1. Ta5Fe3Ir2Sb5 (Imm2): PBE magnetization M 0.03 μB per atom
2. Mn3SiN4 (I-42m): r2SCAN magnetization M 0.38 μB per atom
3. VFe3GeTe2 (P6_3/mmc): r2SCAN+rVV10 magnetization M 0.74 μB per atom
4. MgMn2Ni4Sn (P4/mmm): r2SCAN magnetization M 1.23 μB per atom
5. SrSiF6 (Fm-3m): PBE0 magnetization M 0.00 μB per atom
6. Os2VAl (P4/mmm): r2SCAN magnetization M 0.00 μB per atom
7. Cs2TiWN4 (I-4): PBE magnetization M 0.00 μB per atom
8. Ra2LaNbO6 (C2/m): r2SCANh magnetization M 0.00 μB per atom
9. Fe2As (P2_1/c): r2SCAN magnetization M 0.00 μB per atom
10. Sr3N2Te (R3c): r2SCAN magnetization M 0.00 μB per atom
11. Lu2Co9Pt7 (I4/mmm): PBEsol (remark: the magnetic order is undecided) magnetization M 0.90 μB per atom
12. Ba2OICl (Ima2): r2SCAN+rVV10 magnetization M 0.00 μB per atom
13. Na2NiMn4Cl13 (C2/m): r2SCAN+U (remark: the magnetic order is undecided) magnetization M 1.05 μB per atom
14. MoNi4Rh4 (I4/mmm): PBE magnetization M 0.00 μB per atom
15. Ra2HgBi2 (Ibam): r2SCAN+rVV10 magnetization M 0.00 μB per atom
16. Cd13Sb10 (P-1): r2SCAN+rVV10 magnetization M 0.00 μB per atom